Computed values

According to MS-PBEl, Cs2UO4 (Cmmm, orthorhombic) has a hole mass (harmonic mean over directions) of 2.772 m_e. At the SG4 level, Ga7N2P5 (I-4m2, tetragonal) shows a hole mass (harmonic mean over directions) of 0.175 m_e.